Calculated properties

With r²SCAN+rVV10, we obtain for a neutral S-on-Se antisite (site 3 of 3) in Cd7ZnS5Se3 (space group P3m1) (48-atom cell) a calculated maximum bandgap in the neighbourhood of the Fermi energy of 1.101 eV and a calculated occupied-unoccupied gap of 1.101 eV.

With HSE06, we obtain for Mg substituting for Ge (Mg_Ge) in Zr3GeO8 (space group I-42m, #121) (1/4 substitution) a calculated maximum bandgap in the neighbourhood of the Fermi energy of 5.272 eV, a calculated occupied-unoccupied gap of 0.000 eV, a net spin magnetic moment per cell of 1.999 μB and a maximum spin magnetic moment on a single atom of 0.141 μB.